First-principles data

crystal & case & theory & remark & result \\
\hline
(111) face of bare silver & ordered monolayer of the thiol C4H10S (R-SH → RS* + ½ H2, R = butyl), 5.56 × 10¹⁴ molecules/cm², 2 per cell & r2SCAN+rVV10 on rev-vdW-DF2 geometries & not checked against measurements; without the metal adatoms that real thiolates bind & grafting energy per molecule from the vapour onto the ungrafted surface (favourable when negative) -1.05 eV \\
(111) face of bare rhodium & ordered monolayer of the thiol C4H10S (R-SH → RS* + ½ H2, R = butyl), 4.02 × 10¹⁴ molecules/cm², 1 per cell & optB88-vdW on rev-vdW-DF2 geometries & not checked against measurements & grafting energy per molecule from the vapour onto the ungrafted surface (favourable when negative) -2.32 eV \\
(110) face of bare tungsten & ordered monolayer of the alkyne C20H38 (R-C≡CH → RCC* + ½ H2, R = octadecyl), 4.04 × 10¹⁴ molecules/cm², 2 per cell & BEEF-vdW on rev-vdW-DF2 geometries & not checked against measurements & grafting energy per molecule from the vapour onto the ungrafted surface (favourable when negative) -4.31 eV; bare-surface work function Φ$_0$ 5.05 eV \\
bare monoclinic HfO$_2$($\bar{1}$11) substrate & ordered monolayer of the thiol C11H25NS (R-SH → RS* + H*, R = 11-aminoundecyl, H* on a surface anion), 2.29 × 10¹⁴ molecules/cm², 1 per cell & BEEF-vdW on rev-vdW-DF2 geometries & not checked against measurements & grafting energy per molecule from the vapour onto the ungrafted surface (favourable when negative) -1.84 eV \\